We ran HSE on Mg3Mn2HgTe6 [P3m1] (remark: not the ground state) and found that its largest spin moment on one atom is 4.683 μB. We ran LDA on InAlP2 (indium aluminum phosphide) [No. 115] ((100) in-plane biaxial strain of +1.5%) and found that its volume is 22.8 Å³ per atom. We ran DD-r2SCANH on AlBN2 [P3m1] (at 10 GPa) and found that its theoretical smallest direct gap is 7.675 eV. We ran GGA-PBEsol on Zr3Nb2WN6 (zirconium niobium tungsten nitride) [No. 156] and found that its bulk modulus is 304 GPa.